DFT results

NaCl-type barium monoxide, Si_O, 1 in 27
functional: DFT-r2SCAN
substitution energy: 8.54 eV

LaScPd₂Ga₂ (P-3m1)
functional: DFT-PBEsol
formation energy: -0.86 eV atom⁻¹

ordered Rb₂AgP₀.₅As₀.₅ (Amm2)
functional: HLE16
remark: doubtful
hole effective mass (harmonic mean over directions): 3.473 m0

SrCoGa₅ (P4/mmm), Al_Ga (12-fold site), 1 in 20
functional: HSEsol
density of electronic states g(E) within roughly 0.4 eV on either side of the Fermi level: 0.304 states/eV per atom